DFT results

Compound & Symmetry & Functional & Bulk elastic modulus [GPa] \\
\hline
hexagonal Y12Re5C15 & P-62m & r²SCAN & 136 \\